Simulation summary

Formula  Symmetry  Case  Theory  Mean density of states in a window of roughly ±0.4 eV centred on E_F [states/eV per atom]  DOS spin polarization near E_F [%]  Highest spin moment of any atom [μB]
tetragonal Ni-Pt-Au-Zn compound NiPtAuZn  P4/mmm  m/n superlattice, m = 1, n = 1  PBEsol  0.901  -17.65  0.259